crystal & system & functional & remark & position of the +3/+2 charge transition level relative to the valence-band maximum of 4H-SiC [eV] & position of the +1/0 charge transition level relative to the valence-band maximum of 4H-SiC [eV] & position of the 0/-1 charge transition level relative to the valence-band maximum of 4H-SiC [eV] \\
\hline
C on Si's site with added F near the interface of nitrided SiO2 on the polar faces of 4H-SiC & 0.7 Å into the 4H-SiC from interface 1, the Si face, (0001), of 4H-SiC against nitrided SiO2 & r²SCAN & one site in one model; a metastable level in HSE06; the same calculation in HSE06 missed its lab check & 0.97 & 1.19 & 1.07 \\